We ran r2SCAN meta-GGA on a-Zr0.33Ti0.3Hf0.23Al0.14O1.93 (remark: a learned potential made the glass) and found that its total dielectric constant (electronic + ionic) is 20.2.
When amorphous zirconium lanthanum oxynitride (La/(Zr+La) = 0.21, N/(N+O) = 0.11) is calculated with r2SCAN+rVV10 (remark: a learned potential made the glass), the mass density is 5.672 g/cm3, the E is 123 GPa, the average coordination number of the cations is 6.40, the average bond length d_avg is 2.224 Å and the formation energy is -3.45 eV per atom.
When a-Ge0.21Sb0.2Te0.59 is calculated with r2SCAN+rVV10 (remark: a learned potential made the glass), the mass density is 5.654 g/cm3, the E is 21.0 GPa, the mean coordination number ⟨r⟩ is 2.73, the average bond length d_avg is 2.807 Å and the formation energy is 0.0348 eV per atom.
When a-Si0.93Mg0.07O1.93 is calculated with r2SCAN+rVV10 (remark: a learned potential made the glass), the mass density is 2.239 g/cm3, the E is 70.3 GPa, the average coordination number of the cations is 4.02, the average bond length d_avg is 1.650 Å and the formation energy is -2.97 eV per atom.
When amorphous In34Ga29Sn27Si10 oxide is calculated with r2SCAN with HSE06's shift (remark: a learned potential made the glass), the refractive index n at λ = 633 nm is 1.983.
We ran r2SCAN meta-GGA on a-Sn0.53Ga0.25In0.22O1.77 (remark: a learned potential made the glass) and found that its total dielectric constant (electronic + ionic) is 14.1.
When a-As0.46Se0.34S0.2 is calculated with r2SCAN with HSE06's shift (remark: a learned potential made the glass), the refractive index n at λ = 1550 nm is 2.814.
We ran r2SCAN+rVV10 on a-In0.2Ge0.27Sb0.23Se0.3 (remark: a learned potential made the glass) and found that its mass density is 5.603 g/cm3, its E is 37.6 GPa, its mean coordination number ⟨r⟩ is 3.48, its average bond length d_avg is 2.697 Å and its formation energy is -0.140 eV per atom.
We ran r2SCAN with HSE06's shift on a-Hf0.5Ti0.3Sr0.2O1.8 (remark: a learned potential made the glass) and found that its computed Tauc bandgap E_g is 4.51 eV and its refractive index n at λ = 633 nm is 2.104.
We ran r2SCAN+rVV10 on amorphous hafnium lanthanum aluminum oxynitride (La/(Hf+La+Al) = 0.17, Al/(Hf+La+Al) = 0.12, N/(N+O) = 0.4) (remark: a learned potential made the glass) and found that its mass density is 8.558 g/cm3, its E is 138 GPa, its average coordination number of the cations is 5.77, its average bond length d_avg is 2.180 Å and its formation energy is -2.84 eV per atom.
When amorphous silicon aluminum boron oxynitride (Al/(Si+Al+B) = 0.22, B/(Si+Al+B) = 0.16, N/(N+O) = 0.34) is calculated with r2SCAN with HSE06's shift (remark: a learned potential made the glass), the computed Tauc bandgap E_g is 5.50 eV and the refractive index n at λ = 633 nm is 1.696.
When a-Al0.48Si0.36Hf0.16O1.76 is calculated with r2SCAN+rVV10 (remark: a learned potential made the glass), the mass density is 3.962 g/cm3, the E is 111 GPa, the average coordination number of the cations is 4.59, the average bond length d_avg is 1.811 Å and the formation energy is -3.18 eV per atom.
We ran r2SCAN with HSE06's shift on amorphous Si62Al22Y16 oxide (remark: a learned potential made the glass) and found that its computed Tauc bandgap E_g is 6.50 eV and its refractive index n at λ = 633 nm is 1.597.
We ran r2SCAN meta-GGA on amorphous Sn52Ge26In14Zn8 oxide (remark: a learned potential made the glass) and found that its total dielectric constant (electronic + ionic) is 12.3.
When a-Ge0.39Se0.61 is calculated with r2SCAN+rVV10 (remark: a learned potential made the glass), the mass density is 4.451 g/cm3, the E is 21.0 GPa, the mean coordination number ⟨r⟩ is 2.74, the average bond length d_avg is 2.404 Å and the formation energy is -0.185 eV per atom.
When a-As0.24Sb0.41Te0.35 is calculated with r2SCAN with HSE06's shift (remark: a learned potential made the glass; this method failed a lab check: Tauc gap, between like materials), the computed Tauc bandgap E_g is 0.371 eV.
We ran r2SCAN+rVV10 on amorphous In54Ga37Hf9 oxide (remark: a learned potential made the glass) and found that its mass density is 6.612 g/cm3, its E is 115 GPa, its average coordination number of the cations is 5.32, its average bond length d_avg is 2.069 Å and its formation energy is -2.06 eV per atom.
When a-Hf0.76Al0.16Ti0.08O1.92 is calculated with r2SCAN with HSE06's shift (remark: a learned potential made the glass), the computed Tauc bandgap E_g is 4.31 eV and the refractive index n at λ = 633 nm is 2.050.
When amorphous Fe59Zr19Ni14Y8 is calculated with r2SCAN meta-GGA (remark: a learned potential made the glass), the mass density is 7.151 g/cm3, the mean coordination number ⟨r⟩ is 12.2, the average bond length d_avg is 2.769 Å and the formation energy is 0.0107 eV per atom.
We ran r2SCAN meta-GGA on a-Nb0.61Ti0.39O2.305 (remark: a learned potential made the glass) and found that its total dielectric constant (electronic + ionic) is 26.8.
When amorphous Sb12As8Ge7S73 is calculated with r2SCAN with HSE06's shift (remark: a learned potential made the glass; this method failed a lab check: Tauc gap, between like materials), the computed Tauc bandgap E_g is 2.15 eV.
When amorphous Si66Ba34 oxide is calculated with r2SCAN with HSE06's shift (remark: a learned potential made the glass), the computed Tauc bandgap E_g is 6.23 eV and the refractive index n at λ = 633 nm is 1.624.
We ran r2SCAN with HSE06's shift on amorphous Ge48Te29Se23 (remark: a learned potential made the glass; this method failed a lab check: Tauc gap, between like materials) and found that its computed Tauc bandgap E_g is 0.589 eV.
When amorphous Hf38Al37Y25 oxynitride with 50% N is calculated with r2SCAN with HSE06's shift (remark: a learned potential made the glass), the computed Tauc bandgap E_g is 3.58 eV and the refractive index n at λ = 633 nm is 2.234.
When a-Sn0.71Ga0.29O1.855 is calculated with r2SCAN+rVV10 (remark: a learned potential made the glass), the mass density is 6.227 g/cm3, the E is 127 GPa, the average coordination number of the cations is 5.56, the average bond length d_avg is 2.031 Å and the formation energy is -1.79 eV per atom.
When amorphous Si70Sr30 oxynitride with 18% N is calculated with r2SCAN+rVV10 (remark: a learned potential made the glass), the mass density is 3.245 g/cm3, the E is 83.2 GPa, the average coordination number of the cations is 4.84, the average bond length d_avg is 2.059 Å and the formation energy is -2.75 eV per atom.
When a-Ge–As–Se (10 at.% Ge, 50 at.% As and 40 at.% Se) is calculated with r2SCAN with HSE06's shift (remark: a learned potential made the glass; this method failed a lab check: Tauc gap, between like materials), the computed Tauc bandgap E_g is 1.27 eV.
When a-Hf0.85Si0.08Zr0.07O2 is calculated with r2SCAN+rVV10 (remark: a learned potential made the glass), the mass density is 8.611 g/cm3, the E is 135 GPa, the average coordination number of the cations is 6.22, the average bond length d_avg is 2.082 Å and the formation energy is -3.65 eV per atom.
When a-Ge0.25As0.32Te0.28Se0.15 is calculated with r2SCAN+rVV10 (remark: a learned potential made the glass), the mass density is 5.037 g/cm3, the E is 25.4 GPa, the mean coordination number ⟨r⟩ is 2.83, the average bond length d_avg is 2.541 Å and the formation energy is 0.0241 eV per atom.
We ran r2SCAN+D3 on a-As0.26Se0.555S0.185 (remark: a learned potential made the glass) and found that its formation energy is 0.0158 eV per atom.
We ran r2SCAN with HSE06's shift on a-Sb–Te (50 at.% Sb and 50 at.% Te) (remark: a learned potential made the glass) and found that its refractive index n at λ = 1550 nm is 5.247.
When a-Zn0.54In0.22Sn0.19Ga0.05O1.325 is calculated with r2SCAN+rVV10 (remark: a learned potential made the glass), the mass density is 6.131 g/cm3, the E is 105 GPa, the average coordination number of the cations is 4.86, the average bond length d_avg is 2.046 Å and the formation energy is -1.68 eV per atom.